Calculated properties

Compound, Space group, System, Method, Remark, Result
Zr2SnPtS8, P-3m1, "vanadium atom occupying a platinum lattice site, 1 out of 4", r2SCAN+rVV10, -, a 3.628 angstrom; c 22.90 angstrom; average nearest-neighbor distance at the 6-coordinate dopant site 2.429 angstrom; relative change in volume per atom -0.038 %
Mg4RhPd2Au, R-3m, "neutral Au vacancy, 32-atom cell, from the pure elements", r²SCAN, -, ΔE_f 1.4 eV
Rh2Ga2Ge, P-3m1, "point defect Si(Ga), 1 out of 12", HSE, -, substitutional energy -0.1 eV
ordered In0.5Al0.5Cl3, C2, "two-dimensional structure, 2 ML", rVV10, -, energy of cleavage 0.2 J m-2
YPd4P2, C2/m, "Ag substituting for Pd (site 2 of 2), 1 in 16", HSE, -, electronic DOS in a window of about ±0.4 eV centered on the Fermi energy 0.302 states/eV per atom
YZrB4 (11-20) surface, P6/mmm, 8.0 Å thick film, HSE, -, electron work function 3.3 eV
YNiGe, Pnma, -, HSE, -, electronic DOS in a window of about ±0.4 eV centered on the Fermi energy 0.419 states/eV per atom
Ti5FeN6 (010) surface, C2/m, 4.5 Å thick film, GGA-PBEsol, not the ground state, magnetic moment 0.3 μB/atom
Sr2PtAuN, P4/mmm, "point defect V(Sr)⁰, 30 atoms per supercell, pure elements as reference", GGA-PBEsol, -, ΔE_f 2.7 eV
CuGa2Te4, -, "(101) thin film, around 10 Å in thickness, indices relative to the ordered structure's axes, outermost Te exchanged for Se", DFT-LDA, -, electronic DOS in a window of about ±0.2 eV centered on the Fermi energy 0.572 states/eV per atom
Ta4Te5Se, Pm, -, GGA-PBEsol, -, enthalpy of formation -0.4 eV atom⁻¹
CuHg2GaS4, I-4, -, BEEF-vdW, -, VRH shear modulus G 21.10 GPa; VRH-averaged elastic modulus E 56.16 GPa; C11 73.39 GPa; C12 47.43 GPa; C13 46.83 GPa
PdAg8, I4/mmm, -, r2SCAN+rVV10, -, electronic DOS in a window of about ±0.4 eV centered on the Fermi energy 0.247 states/eV per atom
SrZrPd2 (110) surface, P4/mmm, 4.8 Å thick film, r²SCAN, -, electron work function 2.8 eV
Ag4Zn5Al, P4/mmm, "(110) surface, 7.9 Å film", HSE, doubtful: it includes the strain energy of another functional's geometry, E_surf 0.9 J m-2
Sr5PtAg2, P-1, -, HSE, -, electronic DOS in a window of about ±0.4 eV centered on the Fermi energy 0.502 states/eV per atom
SrMgZn, P31m, "point defect V(Mg)⁰, 27 atoms per supercell, pure elements as reference", GGA-PBEsol, -, ΔE_f 0.9 eV
In3Al5P6As2, Pm, "Hg substituting for In (site 2 of 3), 1 in 6", DFT-LDA, doubtful: it includes the strain energy of another functional's geometry, substitutional energy 1.4 eV
Ag5Cu4, Fmm2, "(010) surface, 5.9 Å film", HSE, -, calculated band gap 0.0 eV
Zr3Ru4Ga, P4/mmm, "point defect V(Ga)⁰, 32-atom supercell", r²SCAN, -, electronic DOS in a window of about ±0.4 eV centered on the Fermi energy 0.414 states/eV per atom
MgY2S3, P-3m1, -, DFT-LDA, doubtful, electronic DOS in a window of about ±0.2 eV centered on the Fermi energy 0.256 states/eV per atom
Hf2NiP, P21/m, -, MS0, -, electronic DOS in a window of about ±0.2 eV centered on the Fermi energy 0.567 states/eV per atom
BeCd4SSe4 (11-20) surface, R3m, 8.2 Å thick film, GGA-PBEsol, -, calculated band gap 1.6 eV
Sr2HfBiO6, P21/c, -, WC, "doubtful: a missing or small moment may come from starting with too little spin, or none", calculated band gap 0.0 eV
Gd2V2O7, P-1, "point defect v(Gd)⁰ (site 1 of 2), 44-atom supercell", GGA-PBEsol, not the ground state, net spin magnetic moment per cell 54 μB; max. atomic spin moment m_s 6.869 μB
WSTe, R3m, "two-dimensional structure, 4 ML", HISS, -, calculated band gap 1.0 eV
LiF2H, R-3m, "point defect V(F)⁰, 32-atom supercell", GGA-PBEsol, -, net spin magnetic moment per cell 1 μB; max. atomic spin moment m_s 0.358 μB
LiBiF4 (101) surface, I41/a, 14.3 Å thick film, r²SCAN, -, E_surf 0.6 J m-2
Cu3Al4 (11-20) surface, R-3m, 4.2 Å thick film, r²SCAN, -, electron work function 4.5 eV
KBiSSe (11-20) surface, R3m, 10.4 Å thick film, WC, doubtful: it includes the strain energy of another functional's geometry, E_surf 0.5 J m-2
BaIrP (010) surface, Cmce, 7.7 Å thick film, GGA-PBEsol, -, electronic DOS in a window of about ±0.2 eV centered on the Fermi energy 0.597 states/eV per atom
ordered Hf0.5Zr0.5Ag, Cmm2, -, r²SCAN, -, Θ_D (elastic) 281.3 K